Computed values

According to TASK, SrCaO2 in R-3m has a harmonic mean of the directional hole effective masses of 1.190 mₑ.
At the HSE06 level, Pt2Al3 in P-3m1 (+2.4% [0001] uniaxial strain, lateral dimensions fixed) shows a density of states within about 0.2 eV of the Fermi energy of 0.150 states/eV per atom, an E(ε) − E(0) of 8.626 meV/atom and a uniaxial tensile stress (negative in compression) of 6.992 GPa.
According to PBEsol, RhAgRu6 in P2/m has a bulk modulus B of 289 GPa.
According to r2SCAN, In7P2As3Sb2 in R3m (+0.5% [0001] uniaxial strain) has a strain averaged over the two transverse directions of -0.112 %.
According to PBEsol, Ag2InCl5 in Cmcm has a conduction-band effective mass of 0.39 mₑ.
According to HSE06, BaPtZn3 in Pm-3m has a bulk modulus B of 66 GPa.
At the HSEsol level, TaNbCo2Si4 in P-4m2 shows a theoretical band gap of 0.0 eV.
According to r2SCAN, BaIn2O4 in P21/m has a lattice constant a of 6.389 Å, a cell parameter along the b axis of 4.358 Å, a length of lattice vector c of 8.094 Å, a ρ of 6.474 g/cm3, a mean nearest-neighbor separation of 2.244 Å and a conventional unit cell angle β of 101.2 deg.
At the WC level, Mg2CdZn2S5 in I-4m2 shows a lowest zone-centre optic mode frequency (negative when imaginary) of 43.38 cm^-1.
According to AM05, BaCu2TiS4 in I222 (at 1.5 GPa) has a conduction-band effective mass of 0.74 mₑ.
At the r2SCAN level, AgAlGeO4 in I-4 (biaxially strained by -1.2% in the (001) plane) shows a V/N of 14 Å3/atom.
According to rMS-RPBEl, Co3Ni in I4/mmm (at 2 GPa) has a density of states within about 0.2 eV of the Fermi energy of 0.750 states/eV per atom, an average band velocity magnitude at E_F of 3.690 10⁵ m/s, a spin polarization near E_F of -62.89 % and a maximum atom-resolved spin moment of 1.840 μ_B.
According to PET-OMat-S (machine-learned potential), IrCo8 in I4/mmm has a lowest zone-centre optic mode frequency (negative when imaginary) of 125.5 cm^-1.
According to PBEsol, Ba3SrAu2O in C2/m (+1% [010] uniaxial strain) (remark: doubtful: it relaxed to a cell whose proportions differ from the given one's by over 8%) has a V/N of 31 Å3/atom.
At the HSE12 level, C6H3F3 in C2/c (at 6 GPa) (remark: doubtful) shows a harmonic mean of the directional hole effective masses of 2.771 mₑ.
At the PBEsol level, CsAuTeSe2 in C2/c shows a bulk modulus B of 17 GPa.
According to OFR2, MoOs3 in Pmmn (biaxially strained by +1.5% in the (100) plane) has a density of states within about 0.2 eV of the Fermi energy of 0.777 states/eV per atom.
At the DSH level, Li2HgGeS2Se2 in Fmm2 (+1% biaxial strain in the (001) plane) shows a theoretical smallest valence-to-conduction band gap at the same k-point of 2.588 eV.
At the LDA level, WCo2Zn in P4/mmm shows a density of states within about 0.2 eV of the Fermi energy of 0.688 states/eV per atom and an average band velocity magnitude at E_F of 4.169 10⁵ m/s.
At the HSE06 level, WP2 in Cmc21 (+1.2% shear strain between [100] and [001]) shows a density of states within about 0.2 eV of the Fermi energy of 0.120 states/eV per atom.
According to SevenNet-0 (machine-learned potential), Ca2Zn7Al in P-4m2 has an elastic modulus C44 of 19.12 GPa, a ν_H of 0.388, a speed of sound (longitudinal, polycrystalline) of 3.831 km/s, a polycrystalline shear wave velocity of 1.640 km/s and an elastic Debye temperature θ_D of 206.0 K.
According to PBEsol, FeCdIn5 in Ama2 has a density of states within about 0.4 eV of the Fermi energy of 0.603 states/eV per atom, a spin polarization near E_F of -25.42 % and a maximum atom-resolved spin moment of 1.923 μ_B.
At the PET-OMat-S (machine-learned potential) level, KCaSbBr2Cl4 in C2 shows a lowest zone-centre optic mode frequency (negative when imaginary) of 32.64 cm^-1.
At the PBEsol level, CaHgGe in P6_3mc shows a density of states within about 0.2 eV of the Fermi energy of 0.112 states/eV per atom and a ΔE (vs. P63/mmc phase) of -49.65 meV/atom.
According to optB88-vdW, Ti4Te3SeH4I4 in R3m (on the lattice of Hf4Te3SeH4I4) has a theoretical smallest valence-to-conduction band gap at the same k-point of 1.107 eV.
According to evGW0@r2SCAN, Ge4Zn2O4Br3Cl in P1 has a theoretical smallest valence-to-conduction band gap at the same k-point of 3.811 eV.
At the r2SCAN level, PbCd2ZnSe4 in Cm (biaxially strained by +1.6% in the (010) plane) shows a theoretical band gap of 0.6 eV.
At the PBEsol level, T′-type La3Ni2O6 (at 8 GPa) (remark: doubtful: two programs disagree under PBEsol) shows a density of states within about 0.4 eV of the Fermi energy of 0.428 states/eV per atom.
According to LDA, CdZnSeTe in Pmm2 has a V/N of 27 Å3/atom.
At the DD-r2SCANH level, CaGa4O7 in C2/c (+0.5% [010] uniaxial strain) shows a theoretical smallest valence-to-conduction band gap at the same k-point of 5.905 eV.
According to r2SCAN, TaAu in P4/mmm has a formation enthalpy of 0.0 eV/atom.
At the rev-vdW-DF2 level, Ti4S6SeTe in P3m1 shows a V/N of 20 Å3/atom.